Simulation summary

Within hybrid DFT (HSE06), S₃BrCl (space group #7) is found to have a calculated band gap Eg of 2.72 eV. CaThAs₂O₈ (space group #119) was studied in DFT (r2SCAN), where its highest Γ-point phonon frequency without LO–TO splitting equals 887 cm-1, its phonon frequency ω of the strongest Raman-active mode with 700 < ω < 1400 cm⁻¹ equals 887 cm-1, its scattering efficiency S of the strongest band at Raman shifts from 700 to 1400 cm⁻¹ equals 123.9 10⁻⁹ per cm and steradian, its Raman efficiency summed over all non-longitudinal modes between 700 and 1400 cm⁻¹ equals 317.4 10⁻⁹ per cm and steradian and its fraction of the full spectrum's integrated Raman intensity due to the strongest line from 700 to 1400 cm⁻¹ equals 28 %. Bi₃LiO₄I₂ (space group #38) was studied in DFT (r2SCAN), where its atomic volume equals 21.1 Å³ per atom. Within DFT-PBEsol, Pd₂BaP₂ (space group #123) (wavelength: 633, thickness: 10) is found to have a chroma of 5, a solar absorptivity of a planar surface of 52 %, a light transmittance τv for a 10-nm-thick layer of 43 % and a photon-energy span of the hyperbolic band of 0.00 eV. Ag₆O (space group #164) was studied in r2SCAN+rVV10, from the optical spectrum, where its conduction-electron plasma energy equals 6.26 eV. Within HSE06 with spin-orbit coupling, Bi₃TeBr₇ (space group #160) is found to have a Rashba spin-orbit coupling parameter at the top of the valence band in HSE06 of 0.61 eV Å, an overall weight of one spin axis in the CB-edge spin texture with the HSE06 hybrid functional of 50 %, a difference between the minimum direct gap and the fundamental gap (HSE06+SOC) of 0.06 eV, an overall proportion of VBM spin polarization along one axis from HSE06 of 50 % and a valence-band-edge valley splitting calculated with HSE06 of 0.000 meV. Ti₂O₃F₂ (space group #65) was studied in DFT (r2SCAN) (remark: without LO-TO splitting), where its highest optical phonon frequency at Γ equals 796 cm-1. Within DFT (r2SCAN), LiAlSe₂ (lithium aluminum diselenide) (space group #33) is found to have a formation energy of -1.26 eV/atom. Experiment gives CaMoO4 (I41/a) a refractive index of 1.97 and a size of the birefringence of 0.011 (powellite, at 589 nm). Within r2SCAN, of the electrons alone, at long wavelengths, scheelite-type CaMoO4 (space group I41/a) is found to have an optical index n of 1.935 and a birefringence Δn of 0.003. Within DFT-PBEsol, Pd₂Ca₃H₇ (space group #139) is found to have a formation energy of -0.61 eV/atom. Within DFT (r2SCAN), Sr₃RuC₄N₄ (space group #2) is found to have an electronic dielectric constant of 5.46. Au₃AcBa₂Si₃ (space group #187) was studied in r2SCAN+rVV10, where its ρ equals 8.29 g cm⁻³, its energy relative to competing phases equals 28 meV/atom, its E_coh equals 4.54 eV/atom and its density of states at the Fermi energy equals 0.51 per eV per atom. Within r2SCAN+rVV10, WTe2Br (space group Pmmn) is found to have a formation energy of -0.06 eV/atom. Within DFT (r2SCAN), GaAuSiSe₄ (space group #82) is found to have a total magnetic moment per atom of 0.00 μB per atom. Within r2SCAN, from the optical spectrum, Zn₂MgY₂ (space group #139) is found to have a conduction-electron plasma energy of 3.54 eV. Within hybrid DFT (HSE06), Cs2BrCl5 (space group P21/m) is found to have an atomic volume of 37.2 Å³ per atom. Li3Tl (space group Fm-3m) was studied in phonons alone in PBEsol, at 300 K, where its electronic mean free path ℓ at T = 300 K equals 7.2 nm. LiB₁₃C₂ (space group #74) was studied in DFT (r2SCAN), where its formation energy equals -0.20 eV/atom. Within DFT (r2SCAN), CoP₂ (cobalt diphosphide) (space group #14) is found to have an atomic volume of 12.9 Å³ per atom. Measurements on MoO2Br2 (phase not stated) find a formation enthalpy of -641 kJ/mol, or -1.33 eV/atom (298 K, hydrolysis calorimetry). MoO₂Br₂ (molybdenum dioxydibromide) (space group #9) was studied in r2SCAN+rVV10, where its formation energy equals -1.42 eV/atom. Within hybrid DFT (HSE06), RaHgTeS (space group Cmc21) is found to have a calculated smallest direct gap of 1.45 eV. CsBSe₂ (space group #15) was studied in r2SCAN+rVV10, where its calculated smallest direct gap equals 2.98 eV. ReScGdH₆ (space group #216) (element: H) was studied in a learned potential, harmonic, on a structure that the potential relaxed and DFT didn't, where its frequency of the softest zone-centre optic mode with a machine-learning interatomic potential (negative when imaginary) equals 149 cm-1, its maximum phonon frequency at Γ from a machine-learned interatomic potential (no NAC) equals 1876 cm-1, its minimum phonon frequency over cell-doubling q-points with a machine-learned interatomic potential (negative values denote imaginary frequencies) equals 67 cm-1, its largest imaginary phonon frequency from a machine-learning potential (given as negative, 0 if none) equals 0 cm-1, its maximum phonon frequency (machine-learning potential) equals 1881 cm-1 and its average phonon frequency from a machine-learning interatomic potential equals 739 cm-1. FeNiP₂S₂ (space group #14) was studied in DFT (r2SCAN), where its atomic volume equals 13.3 Å³ per atom.